Compound; Space group; Case; Theory; Remark; Result
N-substituted 2H-WS2 (P63/mmc, 1% of S replaced, N_N = 3.7×10²⁰ cm⁻³); -; bulk layered material, ordered neutral dopants, lattice constants fixed at pristine r2SCAN+rVV10 values, SOC neglected; r²SCAN on r²SCAN+rVV10 geometries; "not checked against measurements; the mass is rough, as the band is strongly mixed"; ratio of doped to pristine band group velocity at the Fermi level, with supercell folding corrected for 0.82
amorphous 3:2:1 indium-gallium-zinc oxide; -; "Ga atom (with a share of the trapped electrons; neighbours O at 1.90 and 1.90 Å; nearest metal Zn at 2.55 Å; 2.42 Å from the defect) at an O vacancy holding one H (charge -1; as H on metal; the missing O was bonded to 2 In and 1 Ga; nearest metals In at 1.9 Å, In at 2.1 Å, Ga at 2.4 Å, Ga at 3.3 Å and Ga at 3.4 Å)"; HSE06 on r²SCAN geometries; "such values missed their lab check; a learned potential made the glass; it may ionize in a larger cell; metals trap two of the electrons, and in HSE06 such forms are almost never as stable as charge +1"; "C_Q (e²qQ/h) of ⁷¹Ga 49.0 MHz; asymmetry parameter η of the electric field gradient tensor 0.50"
antiparallel bilayer of Bi2SeTe2 sliding from AbCaB CbAcB to AbCaB AcBaC stacking; -; stacking listed bottom to top, anions in uppercase; DFT (LDA); "not checked against measurements; the LDA lacks long-range dispersion"; energy per unit area required to separate the layers 16.37 meV/Å²
rearranged form of bare monoclinic ZrO2(001), after adsorbing 11.2 HF per nm²; -; reaction HF(g) → HF(surface, split or whole), 1.07 nm² cell; RPBE//r²SCAN+rVV10; "not checked against measurements; a rebuilt layer, which a real surface needn't reach"; "coverage-averaged reaction energy, 0 → this coverage -0.98 eV; ΔEr averaged over the coverage interval starting at 8.4 nm⁻² and ending at this coverage -0.61 eV"
rearranged form of amorphous InGaZnO4 with OH, then modified (added HCl: 0.9 per nm²); -; recoil ejection of Cl from the surface, kick along the outward normal to the Cl atom, which has 1 Cl-In bond to the surface and is outermost, 1.16 nm² cell at 0 K; r²SCAN molecular dynamics; "not checked against measurements; a learned potential made the glass"; "estimated residual outward kinetic energy of Cl after escape, for a recoil energy of 5.082 eV 0.36 eV; estimated residual outward kinetic energy of Cl after escape, for a recoil energy of 6.229 eV 1.51 eV"
(101)-oriented alpha-cristobalite SiO2 with 4.9 Q3 Si-OH surface sites per nm²; -; "band of the Si-O stretch of OH bonded to Si (mixed with the motion of the slab's own bonds; 3 modes per cell) at the reacting site after the step Al-O-H* + HfCl4 → Al-O-HfCl3* + HCl (earlier: AlMe3 monomer binds at O-H and loses Me as CH4, then H2O replaces the grafted group's Me with OH, releasing CH4 (twice)), cell area 1.6 nm²"; rev-vdW-DF2; the product may have lower forms; mean length of the bonds involved in the stretch 1.635 Å
zinc-blende GaAs; F-43m; Rh on Ga's site, charge +2, atom: Ga with 4 As at 2.44 to 2.52 Å, 4.0 Å from the defect; HSE06 ΔSCF on r²SCAN geometries; "such values missed their lab check, which had only other elements; one k-point can split like atoms by about 0.3 eV"; Ga 2p core-level shift relative to the perfect crystal 0.38 eV
CoF2 (110); -; reaction Co(hfac)* + F* → Co vacancy + CoF(hfac)(g) at a top Co atom (originally bonded to 5 F), 1.25 nm² surface cell; r²SCAN+rVV10; not checked against measurements; energy change on desorption of the etch product 4.53 eV